Simulation summary

transition-state theory on rev-vdW-DF2//r2SCAN+rVV10 (no better than guessing on published processes) run on pristine Cu(111) compared to a-HfO2 with a surface OH density of 6.7 per nm², initial uptake of dichlorobis(cyclopentadienyl)hafnium after the inhibitor butanethiol (100 Pa; a layer with a one-molecule gap in each cell wherever it stays), precursor at 10 Pa (remark: this method missed its lab check on sticking probabilities; first steps on ideal surfaces, not a film's selectivity; one patch of a glass that a learned potential made; the limits are for a further step that takes 1 s or no time; this approach missed its lab check on selectivity; uptake on Cu(111) is rough; uptake on HfO2 is rough) finished: lower limit of log10 of the uptake rate on Cu(111) over that on HfO2 (150 °C) = -30.2, lower limit of log10 of the uptake rate on Cu(111) over that on HfO2 (250 °C) = -27.2, upper limit of log10 of the uptake rate on Cu(111) over that on HfO2 (150 °C) = -27.6, upper limit of log10 of the uptake rate on Cu(111) over that on HfO2 (250 °C) = -22.8